Simulation summary

[DFT-r2SCAN] ordered Li2S0.5Se0.5(101) slab in P4/mmm, 6.7 Å film: VBM depth below vacuum = 4.80 eV
[WC] MgAg2GeTe4 in I-42m, (100) surface, 6.3 Å film: VBM depth below vacuum = 5.42 eV
[DFT (LDA)] Bi5SbSe3Te6, free-standing 2D crystal (remark: doubtful): VBM depth below vacuum = 5.66 eV
[DFT-HSE06] SrSn2Te3 (strontium tin telluride) in P-3m1, (11-20) surface, 11.3 Å film: VBM depth below vacuum = 4.24 eV
[DFT (LDA)] Ag2SnSe3 (silver tin selenide) in Cmc21, (010) surface, 11.0 Å film: VBM depth below vacuum = 5.57 eV
[DFT (LDA)] ordered In0.4Al0.6P0.6As0.4(100) slab in Imm2, 8.1 Å film: VBM depth below vacuum = 5.45 eV
[DFT-r2SCAN] Pb4CdS5 (lead cadmium sulfide) in I4, (110) surface, 12.9 Å film: VBM depth below vacuum = 4.67 eV
[DFT (LDA)] SnS in P4/nmm, (001) surface, 23.0 Å film: VBM depth below vacuum = 4.41 eV; vs observed: SnS (Pnma): ionisation energy = 4.71 eV (single crystal, 300 K, XPS)